DFT results

rev-vdW-DF2 with HSE06 band edges gives Hf on Zr's site in ZrO2 in Pca21 (with the pure elements as reservoirs) (remark: not checked against measurements) a formation energy with Fermi level in mid gap of -0.10 eV and a most stable charge with Fermi level in mid gap of 0.00 e.
collision theory for hard spheres 5 Å across predicts that the gas-phase oxidative addition Ru(CO)3 + HCl → RuHCl(CO)3 (remark: not checked against measurements; no saddle was found, and the real rate may be far lower; may be far slower at low pressure) has a log10 of an upper bound on the rate constant in cm³ molecule⁻¹ s⁻¹ (100 °C, high-pressure limit) of -9.4, a log10 of an upper bound on the rate constant in cm³ molecule⁻¹ s⁻¹ (200 °C, high-pressure limit) of -9.3, a log10 of an upper bound on the rate constant in cm³ molecule⁻¹ s⁻¹ (300 °C, high-pressure limit) of -9.3 and a log10 of an upper bound on the rate constant in cm³ molecule⁻¹ s⁻¹ (400 °C, high-pressure limit) of -9.3.
harmonic transition-state theory on optB88-vdW//rev-vdW-DF2 gives the reaction RuH(PF3)3* → Ru(PF3)3* + H* on Ru/Si-terminated CsCl-type RuSi(110) (remark: the same calculation in rev-vdW-DF2 missed its lab check on barriers) a log10 of the forward rate constant in s⁻¹ (200 °C) of 3.1, a log10 of the forward rate constant in s⁻¹ (300 °C) of 5.0, a log10 of the forward rate constant in s⁻¹ (400 °C) of 6.4 and a log10 of the backward rate constant in s⁻¹ (300 °C, per site at unit coverages) of 5.2.
r²SCAN+rVV10 predicts that the etch step (*Ge)(*GeH)(*Si)SiH + H2O2(g) → (*Ge)(*GeH)SiH(OH) + *Si(OH) (H2O2 breaking the Si-Si back bond) on Si0.5Ge0.5(100)-(2×1), with one H on each dimer atom (at the Si that starts bonded to H at 1.49, Si at 2.36, Ge at 2.40 and Ge at 2.45 Å, whose 2.36 Å bond breaks, 1.22 nm² cell) (remark: one random arrangement of the alloy) has a zero-point correction to the reaction energy (from the separated reactants to the product) of 0.06 eV.
r²SCAN on r²SCAN+rVV10 geometries predicts that 2H-WSe2 (P63/mmc) with N on 6.25% of the Se sites (2.0×10²¹ cm⁻³) (bulk layered crystal, periodic array of neutral dopants, at the undoped r2SCAN+rVV10 lattice, no spin-orbit coupling) (remark: not checked against measurements; its carriers are neither clearly free nor bound; the valence band edge is ill-defined) has a shift on doping of the lowest level into which the valence band edge splits of -0.419 eV, a spectral weight of the lowest level into which the valence band edge splits of 51 %, a shift on doping of the second-lowest level into which the valence band edge splits of 1.032 eV and a spectral weight of the second-lowest level into which the valence band edge splits of 39 %.
r²SCAN+rVV10//rev-vdW-DF2 gives CH2CNHCH2(ads) on Co(0001) (remark: the same calculation in rev-vdW-DF2 missed its lab check) a formation energy (against CH4(g), NH3(g) and H2(g)) of 3.67 eV.
PBEsol + Boltzmann transport with a constant mean free path predicts that RbGa7 in R-3m (r2SCAN structure) (remark: the same calculation in r2SCAN missed its lab check; so anisotropic that a polycrystal's value can lie far from the mean) has an apparent carrier density from the size of the mean Hall coefficient at 295 K of 0.138 ×10²² cm⁻³ and a Hall mobility at 295 K per nm of mean free path of 10.3 cm²/(V s).
PBE0-D3(BJ)//ωB97X-D3(BJ) predicts that the gas-phase dissociative electron attachment e⁻ + ZrCl4(NMe3) → ZrCl4⁻ + NMe3 (remark: not checked against measurements) has a thermochemical threshold energy at 0 K of -0.59 eV.
PBEsol with a finer k-mesh on r²SCAN+rVV10 geometries predicts that a shorted capacitor of polar (Pca21) Hf0.5Zr0.5O2 (001) between W(110) electrodes (8 cation planes thick, ordered alloy, bcc W strained to fit the film, abrupt single-domain model, polarization counted from cubic fluorite, with 1/6 O removed for each outermost cation at its top interface, at the top electrode) (remark: the same calculation in r2SCAN+rVV10 missed its lab check; includes any change in the interface's bonding) has a change in the electron barrier on polarization switching (pointing away from the electrode minus toward it) of -0.14 eV.
transition-state theory on r²SCAN+rVV10 predicts that the reaction [C6H5S]* + Ru(tmm)(CO)3 → [C6H5S]Ru(tmm)(CO)2* + CO (Ru(tmm)(CO)3 = tricarbonyl(trimethylenemethane)ruthenium) at a full inhibitor layer of benzenethiol (bound by PhSH → C6H5S* + ½ H2; 5.4 per nm²), less one molecule per cell, on bare Cu(111) surface (1.48 nm² supercell, gas pressure 10 Pa) (remark: not checked against measurements; a lower path may exist; from a constrained structure, not a true saddle; with estimated vibrations) has a log10 of the prefactor of the reaction from the adsorbed state in s⁻¹ (250 °C) of 13.0 and a log10 of the rate constant of the reaction from the adsorbed state in s⁻¹ (250 °C) of -30.0.
transition-state theory on optB88-vdW//r²SCAN+rVV10 gives the reaction O-[C3H9Si]* + AlMe3 → O-AlMe2* + [C3H9Si]Me (AlMe3 = trimethylaluminium) at a full inhibitor layer of (dimethylamino)trimethylsilane (bound by SiMe3(NMe2) + H* → SiC3H9* + C2H7N; 2.8 per nm²), less one molecule per cell, on amorphous SiO2 with 4.1 OH per nm² (1.45 nm² cell, gas at 10 Pa) (remark: not checked against measurements; one patch of a glass that a learned potential made; the slab has a lower form; with estimated vibrations) a log10 of the net rate per site in s⁻¹, ignoring competing reactions (150 °C) of -16.4, a log10 of the net rate per site in s⁻¹, ignoring competing reactions (250 °C) of -13.7 and a log10 of the net rate per site in s⁻¹, ignoring competing reactions (350 °C) of -11.7.
r²SCAN+rVV10 predicts that 180° domain wall on (010) in ferroelectric orthorhombic Pca2_1 ZrO2 with Al substituted for Zr at the wall (Pbca-like wall, tetragonal mode reversed, polar layers in registry, charge state -1, defect at (0, 0, 0) in the nonpolar parent cell, one defect per 54 Å² of wall) (remark: not checked against measurements; uncorrected for its images' field, which can attract the wall) has a binding energy to the wall (positive if they attract) of 0.012 eV and a size of its energy difference between the two domains of 0.004 eV.
unimolecular rate theory on r²SCAN-D4//PBE0-D3(BJ) gives gaseous SiCl(CH3)3 (N2 bath gas at 100 Pa, reactant at 10 Pa) (remark: the same calculation in ωB97M-V missed its lab check on main-group rates; faster routes may be missing) a log10 of the total one-step unimolecular decomposition rate in s⁻¹ (100 °C) of -28.0, a log10 of the total one-step unimolecular decomposition rate in s⁻¹ (200 °C) of -18.4, a log10 of the total one-step unimolecular decomposition rate in s⁻¹ (300 °C) of -12.8, a log10 of the total one-step unimolecular decomposition rate in s⁻¹ (400 °C) of -8.5 and a temperature at which the total one-step unimolecular decomposition rate reaches 0.01 s⁻¹ of 620 °C.
BEEF-vdW + harmonic transition-state theory on rescaled rev-vdW-DF2 geometries and vibrations gives near-surface B out-diffusion in Mo(110) (1.8 B atoms/nm², from the lowest-energy site at a depth of 2.15–4.3 Å to the lowest-energy site within 2.15 Å below the surface) (remark: not checked against measurements) a log10 of the rate constant in s⁻¹ (200 °C) of 3.6, a log10 of the rate constant in s⁻¹ (300 °C) of 5.4 and a log10 of the rate constant in s⁻¹ (400 °C) of 6.6.
transition-state theory on r²SCAN+rVV10 gives the reaction Ge-H* + GeCl4 → Ge-Cl* + GeHCl3 on H/Ge(100)-(2×1) at one H per dimer atom (1.28 nm² supercell, gas pressure 10 Pa) (remark: this method missed its lab check on sticking probabilities; with estimated vibrations) a Arrhenius activation energy of the reaction from the adsorbed state (250 °C) of 1.15 eV, a log10 of the prefactor of the reaction from the adsorbed state in s⁻¹ (250 °C) of 12.4, a log10 of the rate constant of the reaction from the adsorbed state in s⁻¹ (250 °C) of 1.4, a log10 of the reverse rate constant in s⁻¹ (250 °C) of -0.7 and a log10 of the reaction probability per collision (250 °C) of -11.9.
r²SCAN+rVV10 gives t-Hf0.5Zr0.5O2:Ca (P42/nmc) with 3.12% Ca on the cation sublattice and 1.56% charge-compensating V_O on the O sublattice (coherent with the (001) plane of the polar phase at -3% biaxial strain, in its own most stable orientation, one SQS supercell (Zr16Hf15CaO63)) (remark: this method missed its lab check) a mean static permittivity (at fixed strain) of 42.1, a static permittivity normal to the film (at fixed strain, with its fourfold axis along the film's normal) of 18.5, a lowest principal static permittivity (at fixed strain) of 18.5, a middle principal static permittivity (at fixed strain) of 45.2 and a highest principal static permittivity (at fixed strain) of 62.7.
binary-encounter-Bethe (BEB) theory on Hartree-Fock orbitals with an ωB97M-V threshold gives gaseous CaF2 (name: calcium difluoride) (remark: not checked against measurements) a peak total electron-impact ionization cross section of 5.24 Å² and an electron energy at the peak of the ionization cross section of 95 eV.
rev-vdW-DF2//r²SCAN+rVV10 predicts that the reaction HfCp(NMe2)3 → Hf(NMe2)3* + C5H5* (HfCp(NMe2)3 = (cyclopentadienyl)tris(dimethylamido)hafnium) on Ru(0001) slab carrying a complete H adlayer in the fcc hollows (simulation cell cross-section 1.01 nm²) (remark: r2SCAN+rVV10 missed its lab check on barriers; crowded by its periodic images) has a transition-state energy (relative to the separated reactants) of 1.01 eV.
r²SCAN+rVV10//rev-vdW-DF2 gives Ta(NH3)Cl4(ads) → TaCl4(ads) + NH3(ads) on ε-TaN(10-11) (N termination) (remark: this method puts whole depositions too far uphill) a reaction energy (each species adsorbed separately) of -0.95 eV.
ωB97X-D3(BJ) predicts that gaseous Cu(N(CH3)2)(acac) (acac: acetylacetonate) has a dipole moment of 0.32 D.
rev-vdW-DF2 predicts that the surface reaction MoO(NH)Cl2(ads) → MoO(HCl)NCl(ads) on Mo/N-terminated β-Mo2N(001) (remark: this method puts whole depositions too far uphill; a bond is so stretched that an adsorbate may be little more than its pieces) has a reaction energy (each species adsorbed separately) of 2.14 eV.
RPBE//rev-vdW-DF2 predicts that the reaction Co(CH3C(CH2)CH3)Cl* → CoCl* + CH3C(CH2)CH3* on Al/Co-terminated CoAl(110) (remark: the saddle has no imaginary mode on a rigid slab; the program warned about an electronic state) has an activation barrier from the adsorbed reactant of 0.88 eV.
PBE0-D3(BJ)/SMD//B3LYP-D4 gives the aqueous oxidation of the Si-Ge bond of Si(GeH3)F2-GeH3 (a cluster model of SiGe) by HO2⁻ (3 further explicit waters, etchant at 1 mol/L, an alternative to the lowest path found, multistep oxidation) (remark: this method missed its lab check; rough, as a constrained structure stands in for a saddle; ωB97M-V's barriers for Ge and SiGe are far above those from measured etch rates) a Gibbs energy barrier at 25 °C (largest rise from the reactants or any minimum reached first) of 57.5 kJ/mol.
r2SCAN gives polar orthorhombic (Pca21) ZrO2 with La on 12.5% of the cation sites, Ce on 6.25% of the cation sites and compensating vacancies on 3.12% of the O sites (stress-free, one quasi-random Zr26La4Ce2O62 cell) (remark: not checked against measurements; the polar phase is strongly distorted) a mean optical permittivity of 5.06.